Calculated properties

1. aqueous-phase H₂O₂/HCl oxidation of the Si–Si bond in a Si(SiH₃)₂(OH)-SiH₃ cluster representing silicon, 3 further explicit waters, etchant at 1 mol/L, its parts already together, multistep oxidation: ωB97M-V/C-PCM//B3LYP-D4 (remark: this method missed its lab check; the change with temperature is unreliable) common logarithm of the transition-state theory (TST) rate per bond per second with 1 molar pre-associated etchant at 80 °C -7.8
2. aqueous cleavage of the Si-O bond of SiH2(OSiH3)-OSiH3 (a cluster model of hydrogen silsesquioxane) by acid hydrolysis with H3O⁺, 3 further explicit waters, etchant at 1 mol/L, associative path: DLPNO-CCSD(T)/CBS//B3LYP-D4 plus ωB97M-V/SMD solvation (remark: this method missed its lab check; the change with temperature is unreliable; probably too high, as the hydronium must stay beside the bond) log10 of the reaction rate per bond in 1/s from the Eyring equation at 80 °C with 1 M etchant -1.9, log10 of the reaction rate per bond in 1/s from the Eyring equation at 160 °C with 1 M etchant -1.0
3. aqueous cleavage of the Si-C bond of SiF-CH2 at a corner of the cage Si4(CH2)6, whose other corners bear H (a cluster model of SiC) by acid hydrolysis with H3O⁺, 3 further explicit waters, etchant at 1 mol/L, direct path with no adduct: r2SCAN-D4/SMD//B3LYP-D4 (remark: this method missed its lab check; the change with temperature is unreliable; probably too high, as the hydronium must stay beside the bond) log10 of the reaction rate per bond in 1/s from the Eyring equation at 80 °C with 1 M etchant -15.0, log10 of the reaction rate per bond in 1/s from the Eyring equation at 160 °C with 1 M etchant -11.2
4. the aqueous cleavage of the Si-N bond of Si(NH2)2(OH)-N(SiH3)2 (a cluster model of silicon nitride) by OH⁻, 3 further explicit waters, etchant at 1 mol/L, associative path: DLPNO-CCSD(T)/CBS//B3LYP-D4 plus ωB97M-V/SMD solvation (remark: this method missed its lab check; the change with temperature is unreliable; ωB97M-V's Si-N barriers are far below those from measured etch rates) log10 of the reaction rate per bond in 1/s from the Eyring equation at 80 °C with 1 M etchant 3.0
5. aqueous cleavage of the Si-O bond of Si(CH2NH2)(OH)2-OSiH3 (a cluster model of a low-k film or a silane's monolayer) by HF, 3 further explicit waters, etchant at 1 mol/L, associative path: LC-ωPBE-D3(BJ)/SMD//B3LYP-D4 (remark: this method missed its lab check; the change with temperature is unreliable) log10 of the reaction rate per bond in 1/s from the Eyring equation at 80 °C with 1 M etchant 4.7
6. the aqueous oxidation of the Ge-Ge bond of Ge(OH)3-GeH3 (a cluster model of germanium) by peracetic acid, 3 further explicit waters, etchant at 1 mol/L, multistep oxidation: LC-ωPBE-D3(BJ)/SMD//B3LYP-D4 (remark: this method missed its lab check; the change with temperature is unreliable; ωB97M-V's barriers for Ge and SiGe are far above those from measured etch rates) log10 of the reaction rate per bond in 1/s from the Eyring equation at 80 °C with 1 M etchant -10.0
7. hydrolysis of the Si-Si bond in Si(SiH₃)(OH)₂-SiH₃ (a cluster model of silicon) in aqueous solution, 3 further explicit waters, in pure water, direct path with no adduct: PBE0-D3(BJ)/SMD//B3LYP-D4 (remark: this method missed its lab check; the change with temperature is unreliable) log10 k (Eyring, per bond, k in s⁻¹, 80 °C, pure water) -0.8, log10 k (Eyring, per bond, k in s⁻¹, 160 °C, pure water) 0.1
8. bond-cleaving attack of water, assisted by H₃PO₄, on the Si–O bond of the SiON cluster model SiF₃-OSi(NH₂)₃ in the aqueous phase, 3 further explicit waters, etchant at 1 mol/L, associative path: r2SCAN-D4/SMD//B3LYP-D4 (remark: this method missed its lab check; the change with temperature is unreliable) log10 of the reaction rate per bond in 1/s from the Eyring equation at 80 °C with 1 M etchant 8.1, log10 of the reaction rate per bond in 1/s from the Eyring equation at 160 °C with 1 M etchant 8.9
9. aqueous oxidation of the Si-Ge bond of SiH2(GeH3)-GeH3 (a cluster model of SiGe) by peracetic acid with HF, 3 further explicit waters, etchant at 1 mol/L, its parts already together, one-step oxidation: PBE0-D3(BJ)/SMD//B3LYP-D4 (remark: this method missed its lab check; the change with temperature is unreliable; ωB97M-V's barriers for Ge and SiGe are far above those from measured etch rates) common logarithm of the transition-state theory (TST) rate per bond per second with 1 molar pre-associated etchant at 80 °C -4.4
10. Si(SiH₃)₂(OH)-SiH₃ + ClO⁻ reaction in water (Si–Si bond oxidation, silicon cluster model), 3 further explicit waters, etchant at 1 mol/L, multistep oxidation: r2SCAN-D4/SMD//B3LYP-D4 (remark: this method missed its lab check; the change with temperature is unreliable) log10 of the reaction rate per bond in 1/s from the Eyring equation at 80 °C with 1 M etchant 5.8
11. aqueous Si-N acid hydrolysis of Si(NHSiH₃)(OH)₂-NHSiH₃ (SiN cluster model) with H₃O⁺, 3 further explicit waters, etchant at 1 mol/L, associative path: LC-ωPBE-D3(BJ)/SMD//B3LYP-D4 (remark: this method missed its lab check; the change with temperature is unreliable; ωB97M-V's Si-N barriers are far below those from measured etch rates) log10 of the reaction rate per bond in 1/s from the Eyring equation at 80 °C with 1 M etchant 4.3, log10 of the reaction rate per bond in 1/s from the Eyring equation at 160 °C with 1 M etchant 3.6
12. the aqueous cleavage of the Si-O bond of Si(OSiH3)2(CH3)-OSiH3 (a cluster model of a low-k organosilicate) by OH⁻ with N(CH3)4⁺, 3 further explicit waters, etchant at 1 mol/L, its parts already together, associative path: r2SCAN-D4/SMD//B3LYP-D4 (remark: this method missed its lab check; the change with temperature is unreliable) common logarithm of the transition-state theory (TST) rate per bond per second with 1 molar pre-associated etchant at 80 °C 2.9
13. Si–O bond-breaking step in the wet etching of SiO₂ (modeled by the Si(OH)₃-OSiH₃ cluster) by aqueous HF with HCl, 3 further explicit waters, etchant at 1 mol/L, its parts already together, associative path: DLPNO-CCSD(T)/CBS//B3LYP-D4 plus ωB97M-V/SMD solvation (remark: this method missed its lab check; the change with temperature is unreliable) common logarithm of the transition-state theory (TST) rate per bond per second with 1 molar pre-associated etchant at 80 °C 2.0
14. aqueous-phase scission of the silicon–oxygen bond in Si(OH)₃-OSiH₃ (a molecular model for SiO₂) by the F⁻ ion, 2 further explicit waters, etchant at 1 mol/L, associative path: DLPNO-CCSD(T)/CBS//B3LYP-D4 plus ωB97M-V/SMD solvation (remark: this method missed its lab check; the change with temperature is unreliable) log10 of the reaction rate per bond in 1/s from the Eyring equation at 80 °C with 1 M etchant 5.2
15. HF-facilitated splitting of the Si–N linkage of Si(NH₂)₃-N(SiH₃)₂ (a molecular model of silicon nitride) by water in aqueous media, 3 further explicit waters, etchant at 1 mol/L, associative path: r2SCAN-D4/SMD//B3LYP-D4 (remark: this method missed its lab check; the change with temperature is unreliable; probably overstates the barrier, as another protonated group would leave first; ωB97M-V's Si-N barriers are far below those from measured etch rates) log10 of the reaction rate per bond in 1/s from the Eyring equation at 80 °C with 1 M etchant 0.4
16. cleavage of the Si–Sn bond by HF in water for the SiH₂(OH)-SnH₃ cluster model of SiGeSn, 3 further explicit waters, etchant at 1 mol/L, associative path: PBE0-D3(BJ)/SMD//B3LYP-D4 (remark: this method missed its lab check; the change with temperature is unreliable) log10 of the reaction rate per bond in 1/s from the Eyring equation at 80 °C with 1 M etchant 3.0
17. NH₃-facilitated reaction of water with Si(SiH₃)(OH)₂-SiH₃ (a silicon cluster model) that breaks the Si–Si bond in aqueous solution, 3 further explicit waters, etchant at 1 mol/L, associative path: LC-ωPBE-D3(BJ)/SMD//B3LYP-D4 (remark: this method missed its lab check; the change with temperature is unreliable) log10 of the reaction rate per bond in 1/s from the Eyring equation at 80 °C with 1 M etchant 3.6
18. the aqueous cleavage of the Si-N bond of Si(OH)3-N(SiH3)2 (a cluster model of silicon nitride) by H3PO4, 3 further explicit waters, etchant at 1 mol/L, associative path: LC-ωPBE-D3(BJ)/SMD//B3LYP-D4 (remark: this method missed its lab check; the change with temperature is unreliable; ωB97M-V's Si-N barriers are far below those from measured etch rates) log10 of the reaction rate per bond in 1/s from the Eyring equation at 80 °C with 1 M etchant -0.2, log10 of the reaction rate per bond in 1/s from the Eyring equation at 160 °C with 1 M etchant 0.0
19. aqueous-phase scission of the silicon–oxygen bond in Si(OH)₂F-OSiH₃ (a molecular model for SiO₂) by the F⁻ ion, 3 further explicit waters, etchant at 1 mol/L, associative path: DLPNO-CCSD(T)/CBS//B3LYP-D4 plus ωB97M-V/SMD solvation (remark: this method missed its lab check; the change with temperature is unreliable) log10 of the reaction rate per bond in 1/s from the Eyring equation at 80 °C with 1 M etchant 1.5
20. aqueous cleavage of the Si-O bond of Si(OSi(OH)3)F2-OSi(OH)3 (a cluster model of SiO2) by OH⁻, 3 further explicit waters, etchant at 1 mol/L, associative path: r2SCAN-D4/SMD//B3LYP-D4 (remark: this method missed its lab check; the change with temperature is unreliable) log10 of the reaction rate per bond in 1/s from the Eyring equation at 80 °C with 1 M etchant 5.8
21. aqueous reaction Si(NH₂)₃-N(SiH₃)₂ + H₂F₃⁻ (Si–N scission, SiN_x cluster model), 3 further explicit waters, etchant at 1 mol/L, associative path: LC-ωPBE-D3(BJ)/SMD//B3LYP-D4 (remark: this method missed its lab check; the change with temperature is unreliable; probably overstates the barrier, as another protonated group would leave first; ωB97M-V's Si-N barriers are far below those from measured etch rates) log10 of the reaction rate per bond in 1/s from the Eyring equation at 80 °C with 1 M etchant 1.7
22. the aqueous oxidation of the Si-Si bond of Si(SiH3)2(OH)-SiH3 (a cluster model of silicon) by HO2⁻, 1 further explicit water, etchant at 1 mol/L, multistep oxidation: r2SCAN-D4/SMD//B3LYP-D4 (remark: this method missed its lab check; the change with temperature is unreliable; with so few waters the separated reactants lie too high, so the etchant seems too reactive) log10 of the reaction rate per bond in 1/s from the Eyring equation at 80 °C with 1 M etchant 8.1
23. silicon–fluorine bond scission in Si(OH)F₂-F on reaction with OH⁻ under aqueous conditions, 3 further explicit waters, etchant at 1 mol/L, associative path: LC-ωPBE-D3(BJ)/SMD//B3LYP-D4 (remark: this method missed its lab check; the change with temperature is unreliable) log10 of the reaction rate per bond in 1/s from the Eyring equation at 80 °C with 1 M etchant 5.7
24. wet-etch step in which aqueous OH⁻ breaks the Si-O bond of the SiO₂ cluster model SiF₃-OSi(OH)₂F, 3 further explicit waters, etchant at 1 mol/L, associative path: PBE0-D3(BJ)/SMD//B3LYP-D4 (remark: this method missed its lab check; the change with temperature is unreliable) log10 of the reaction rate per bond in 1/s from the Eyring equation at 80 °C with 1 M etchant 2.2